Computed values

α-aluminum oxide, Pt_{Al} center, total magnetization (μB): 1 for q = 0, 2 for q = -1 by DD-r²SCAN (remark: such values missed their lab check) → Eem for electron capture at q = 0 (vertical, if radiative) 2.76 eV, E_opt (vertical), electron photoionization to the conduction band from charge -1 6.34 eV, Eem for hole capture at q = -1 (vertical, if radiative) 3.80 eV, optical ionization energy (vertical) for hole detrapping from charge 0 7.39 eV
amorphous HfO2 with 6.7 OH per nm², surface O atom (bonded to H and 2 Hf, and to Hf of the adsorbate; 1.1 Å below the adsorbate-free surface's top heavy atom) beside the adsorbed product of the step O-Hf(NEtMe)3* + H2O → O-Hf(NEtMe)2(OH)* + HNEtMe (earlier: Hf(NEtMe)4 binds at O-H and loses NEtMe as HNEtMe), coverage 0.84 per nm² by r²SCAN+rVV10 (remark: one small patch, and a learned potential made the glass; the product may have lower forms) → O–H bond length 0.96 angstrom, shortest O–Hf bond 2.18 angstrom, distance from O to its farthest bonded Hf neighbor 2.32 angstrom, interatomic distance of the O-Hf bond (substrate to adsorbate) 2.39 angstrom
TiBr4(ads) → TiBr3(ads) + Br(ads) on TiSi2(111) (C54 phase, Si termination, I precoverage 5.9 nm⁻²), A = 1.36 nm² by harmonic transition-state theory on RPBE//rev-vdW-DF2 (remark: the layer has a lower arrangement that the search missed; the layer rearranges into a higher form than its reference, and a lower one may exist; any barrier to entering the layer is left out; only an estimate, as no saddle converged; may be too fast, as any rise to the separated fragments isn't counted) → base-10 logarithm of the reaction probability per incident gas molecule at 300 °C, if not blocked by the layer -14.0
gaseous AlMe2(acac), name: (acetylacetonato)dimethylaluminium by binary-encounter-Bethe (BEB) theory on G0W0 levels//ωB97X-D3(BJ) (remark: not checked against measurements) → total electron-impact ionization cross section at 10 eV 0.184 Å², total electron-impact ionization cross section at 12 eV 0.986 Å², total electron-impact ionization cross section at 15 eV 3.31 Å², total electron-impact ionization cross section at 20 eV 8.75 Å², total electron-impact ionization cross section at 30 eV 16.8 Å², total electron-impact ionization cross section at 50 eV 23.4 Å²
Zr(CH3)I3 adsorbed on Al-terminated D023-ZrAl3(110) by rev-vdW-DF2 (remark: this method missed its lab check) → formation energy referenced to solid Zr and gas-phase CH4, HI and H2 -5.83 eV
ordered Hf0.5Zr0.5O2 in Pc, V_{Zr}-W_{Hf} associate, polar orthorhombic phase, Hf and Zr in alternate (001) planes, charge -3, spin 1/2, about C1 symmetry, nucleus: Zr with 7 O at 2.03 to 2.26 Å, 3.75 Å from the atom with the most spin by DFT-HSE06 (remark: hardly checked against measurements for such a metal; the isotropic part is numerically unsure by about 3 MHz; the isotropic part lacks core polarization) → ⁹¹Zr Fermi contact term A_iso -6.54 MHz
bare GaN(10-10), O atom (in CHO2; bonded to C, and to Ga of the surface; one of 2 alike) of reacted HCOOH (split into CHO2 (on Ga) and H (on N)), coverage 1.01 per nm² by r²SCAN ΔSCF on r²SCAN+rVV10 geometries (remark: its lab check passed, but had no case like this; other products may be lower) → BE(O 1s) relative to E_vac of the surface prior to adsorption (single-line experimental calibration) 537.71 eV
CuCl(110) surface, reaction Cu* + Cl* + 2 pyridine(g) → Cu vacancy + CuCl(py)2(g) (py = pyridine) at a top Cu atom (originally bonded to 3 Cl), cell area 1.60 nm² by rev-vdW-DF2//r²SCAN+rVV10 (remark: not checked against measurements; the whole slab distorted, so it may not be the real surface) → overall ΔE per removed atom 0.15 eV